monoclinic Ta₃TeBr₇ (No. 8) | r2SCAN+rVV10 | V_zz(Te) 1.83 ×10²¹ V/m² | electric field gradient asymmetry η at the tellurium nucleus 0.03
triclinic C₁₃H₉N₃O₄Se (No. 2) | r2SCAN+rVV10 | V_zz(Se) 44.6 ×10²¹ V/m² | electric field gradient asymmetry η at the selenium nucleus 0.51
tetragonal CuTl₂CsBr₅ (No. 97) | r2SCAN+U+rVV10 | V_zz(Tl) -7.62 ×10²¹ V/m² | electric field gradient asymmetry η at the thallium nucleus 0.39 | V_zz(Cu) -12.9 ×10²¹ V/m² | electric field gradient asymmetry η at the copper nucleus 0.16 | magnitude of C_Q(Cu) 68.8 MHz | highest zero-field quadrupole resonance frequency of the Cu nuclei 34.6 MHz
monoclinic HfSnP₂O₈ (No. 12) | r2SCAN | V_zz(P) -3.08 ×10²¹ V/m² | electric field gradient asymmetry η at the phosphorus nucleus 0.04
Be4WO7 (F-43m) | r2SCAN | V_zz(Be) 0.00 ×10²¹ V/m² | V_zz(W) 0.00 ×10²¹ V/m²
tetragonal RuAcAsH (No. 129) | r2SCAN | V_zz(As) -1.81 ×10²¹ V/m² | electric field gradient asymmetry η at the arsenic nucleus 0.00 | magnitude of C_Q(As) 13.6 MHz | highest zero-field quadrupole resonance frequency of the As nuclei 6.79 MHz | V_zz(H) -0.03 ×10²¹ V/m²
orthorhombic RhNdGe₂ (No. 63) | r2SCAN | V_zz(Rh) -1.74 ×10²¹ V/m² | electric field gradient asymmetry η at the rhodium nucleus 0.43
orthorhombic Ag₃Ba₂Ge (No. 25) | r2SCAN | V_zz(Ge) 3.63 ×10²¹ V/m² | electric field gradient asymmetry η at the germanium nucleus 0.21 | magnitude of C_Q(Ge) 17.2 MHz | highest zero-field quadrupole resonance frequency of the Ge nuclei 2.86 MHz
tetragonal SnZn₂Ni₉ (No. 123) | r2SCAN | V_zz(Zn) 0.27 ×10²¹ V/m² | electric field gradient asymmetry η at the zinc nucleus 0.00 | magnitude of C_Q(Zn) 0.804 MHz | highest zero-field quadrupole resonance frequency of the Zn nuclei 0.241 MHz | V_zz(Sn) 0.91 ×10²¹ V/m² | electric field gradient asymmetry η at the tin nucleus 0.00
K2MnCr2Te6 (C2/m) | r2SCAN+rVV10 | V_zz(K) -1.56 ×10²¹ V/m² | electric field gradient asymmetry η at the potassium nucleus 0.00 | magnitude of C_Q(K) 2.28 MHz | highest zero-field quadrupole resonance frequency of the K nuclei 1.14 MHz | V_zz(Mn) 0.62 ×10²¹ V/m² | electric field gradient asymmetry η at the manganese nucleus 0.38
tetragonal IrNi₃Y₂Si₄ (No. 115) | r2SCAN | V_zz(Y) 2.24 ×10²¹ V/m² | electric field gradient asymmetry η at the yttrium nucleus 0.36
tetragonal Ru₃Mn₂V (No. 123) | r2SCAN | V_zz(V) 0.79 ×10²¹ V/m² | electric field gradient asymmetry η at the vanadium nucleus 0.00 | magnitude of C_Q(V) 0.994 MHz | highest zero-field quadrupole resonance frequency of the V nuclei 0.213 MHz | V_zz(Mn) 0.20 ×10²¹ V/m² | electric field gradient asymmetry η at the manganese nucleus 0.00
triclinic Ti₄Am₃YO₁₂ (No. 1) | r2SCAN+U | V_zz(Y) -5.94 ×10²¹ V/m² | electric field gradient asymmetry η at the yttrium nucleus 0.23
orthorhombic BiAu₂P₂ (No. 63) | r2SCAN | V_zz(Bi) 13.6 ×10²¹ V/m² | electric field gradient asymmetry η at the bismuth nucleus 0.85 | magnitude of C_Q(Bi) 139 MHz | highest zero-field quadrupole resonance frequency of the Bi nuclei 21.7 MHz | V_zz(P) -5.78 ×10²¹ V/m² | electric field gradient asymmetry η at the phosphorus nucleus 0.53
rhombohedral HfMn₃Ba₄O₁₂ (No. 166) | r2SCAN+U | V_zz(Hf) 4.69 ×10²¹ V/m² | electric field gradient asymmetry η at the hafnium nucleus 0.00 | magnitude of C_Q(Hf) 382 MHz | highest zero-field quadrupole resonance frequency of the Hf nuclei 81.9 MHz
monoclinic Na₆Cl₅F (No. 12) | r2SCAN | V_zz(F) 0.027 ×10²¹ V/m² | electric field gradient asymmetry η at the fluorine nucleus 1
monoclinic C₁₃H₁₄ClN (No. 4) | r2SCAN+rVV10 | V_zz(N) 2.48 ×10²¹ V/m² | electric field gradient asymmetry η at the nitrogen nucleus 0.15 | magnitude of C_Q(N) 1.23 MHz | highest zero-field quadrupole resonance frequency of the N nuclei 0.967 MHz | V_zz(Cl) 2.14 ×10²¹ V/m² | electric field gradient asymmetry η at the chlorine nucleus 0.88
Pd2CuZn3 (P4/mmm) | r2SCAN | V_zz(Pd) 2.33 ×10²¹ V/m² | electric field gradient asymmetry η at the palladium nucleus 0.00 | magnitude of C_Q(Pd) 37.2 MHz | highest zero-field quadrupole resonance frequency of the Pd nuclei 11.2 MHz | V_zz(Cu) 0.32 ×10²¹ V/m² | electric field gradient asymmetry η at the copper nucleus 0.00
triclinic WTeCl₉ (No. 2) | r2SCAN+U+rVV10 | V_zz(W) 22.1 ×10²¹ V/m² | electric field gradient asymmetry η at the tungsten nucleus 0.95 | V_zz(Te) -27.5 ×10²¹ V/m² | electric field gradient asymmetry η at the tellurium nucleus 0.05
trigonal MgAc₆Ge₂S₁₄ (No. 143) | r2SCAN+rVV10 | V_zz(Mg) 0.24 ×10²¹ V/m² | electric field gradient asymmetry η at the magnesium nucleus 0.00 | magnitude of C_Q(Mg) 1.15 MHz | highest zero-field quadrupole resonance frequency of the Mg nuclei 0.346 MHz
InPoI (P21/c) | r2SCAN+rVV10 | V_zz(I) 46.6 ×10²¹ V/m² | electric field gradient asymmetry η at the iodine nucleus 0.08 | magnitude of C_Q(I) 775 MHz | highest zero-field quadrupole resonance frequency of the I nuclei 232 MHz
monoclinic BiZnBa₂Sb (No. 11) | r2SCAN+rVV10 | V_zz(Zn) -3.18 ×10²¹ V/m² | electric field gradient asymmetry η at the zinc nucleus 0.05 | magnitude of C_Q(Zn) 9.38 MHz | highest zero-field quadrupole resonance frequency of the Zn nuclei 2.81 MHz | V_zz(Bi) -28.9 ×10²¹ V/m² | electric field gradient asymmetry η at the bismuth nucleus 0.95
tetragonal RbCmTe₄ (No. 125) | r2SCAN+rVV10 | V_zz(Rb) -1.72 ×10²¹ V/m² | electric field gradient asymmetry η at the rubidium nucleus 0.00 | magnitude of C_Q(Rb) 5.56 MHz | highest zero-field quadrupole resonance frequency of the Rb nuclei 2.78 MHz | V_zz(Te) 72.1 ×10²¹ V/m² | electric field gradient asymmetry η at the tellurium nucleus 0.19
monoclinic ZrInNiSe₃ (No. 11) | r2SCAN | V_zz(Ni) 3.78 ×10²¹ V/m² | electric field gradient asymmetry η at the nickel nucleus 0.60 | magnitude of C_Q(Ni) 14.8 MHz | highest zero-field quadrupole resonance frequency of the Ni nuclei 7.83 MHz | V_zz(In) 2.01 ×10²¹ V/m² | electric field gradient asymmetry η at the indium nucleus 0.50
paraelectric Sn₂P₂S₆ | r2SCAN | V_zz(Sn) -10.1 ×10²¹ V/m² | electric field gradient asymmetry η at the tin nucleus 0.55 | V_zz(P) 0.74 ×10²¹ V/m² | electric field gradient asymmetry η at the phosphorus nucleus 0.87
monoclinic C₈H₅CrNO₃ (No. 14) | r2SCAN+rVV10 | V_zz(N) -9.35 ×10²¹ V/m² | electric field gradient asymmetry η at the nitrogen nucleus 0.21 | magnitude of C_Q(N) 4.62 MHz | highest zero-field quadrupole resonance frequency of the N nuclei 3.71 MHz | V_zz(Cr) 3.17 ×10²¹ V/m² | electric field gradient asymmetry η at the chromium nucleus 0.18
monoclinic CoNbTi₃ (No. 12) | r2SCAN | V_zz(Nb) 2.85 ×10²¹ V/m² | electric field gradient asymmetry η at the niobium nucleus 0.74 | magnitude of C_Q(Nb) 22.1 MHz | highest zero-field quadrupole resonance frequency of the Nb nuclei 3.51 MHz | V_zz(Co) -1.40 ×10²¹ V/m² | electric field gradient asymmetry η at the cobalt nucleus 1
Li3SmSb2 (P-3m1) | r2SCAN | V_zz(Sb) 0.91 ×10²¹ V/m² | electric field gradient asymmetry η at the antimony nucleus 0.00 | magnitude of C_Q(Sb) 12.0 MHz | highest zero-field quadrupole resonance frequency of the Sb nuclei 3.59 MHz
orthorhombic WZnCa₂N₄ (No. 31) | r2SCAN | V_zz(Ca) -3.20 ×10²¹ V/m² | electric field gradient asymmetry η at the calcium nucleus 0.22 | magnitude of C_Q(Ca) 3.16 MHz | highest zero-field quadrupole resonance frequency of the Ca nuclei 0.673 MHz | V_zz(Zn) -1.92 ×10²¹ V/m² | electric field gradient asymmetry η at the zinc nucleus 0.59
tetragonal PdMg₄Y₅ (No. 123) | r2SCAN | V_zz(Pd) -4.10 ×10²¹ V/m² | electric field gradient asymmetry η at the palladium nucleus 0.00 | magnitude of C_Q(Pd) 65.4 MHz | highest zero-field quadrupole resonance frequency of the Pd nuclei 19.6 MHz
Co4AuSe8 (F-43m) | r2SCAN | V_zz(Co) -0.35 ×10²¹ V/m² | electric field gradient asymmetry η at the cobalt nucleus 0.00 | magnitude of C_Q(Co) 3.51 MHz | highest zero-field quadrupole resonance frequency of the Co nuclei 0.753 MHz | V_zz(Au) 0.00 ×10²¹ V/m²
CsTbSiS4 (P212121) | r2SCAN+rVV10 | V_zz(Cs) 6.88 ×10²¹ V/m² | electric field gradient asymmetry η at the cesium nucleus 0.29 | magnitude of C_Q(Cs) 0.571 MHz | highest zero-field quadrupole resonance frequency of the Cs nuclei 0.121 MHz | V_zz(Si) -1.16 ×10²¹ V/m² | electric field gradient asymmetry η at the silicon nucleus 0.56